Simulation summary

| Compound | Symmetry | Method | net magnetization [Bohr magnetons per atom] |
|---|---|---|---|
| tetragonal Mn4Ni4Pt5 | I4/m | r2SCAN | 0.00 |
| rhombohedral Mg2Am3Sb3O14 | R-3m | r2SCAN | 0.82 |